DFT results

DFT (LDA) gives orthorhombic MgCd2S2Se in No. 44 a calculated lowest direct bandgap of 1.290 eV.
DFT (PBEsol) predicts that orthorhombic Hg6Sn2Se6TeS in No. 44 has a ΔH_f of -0.22 eV atom⁻¹.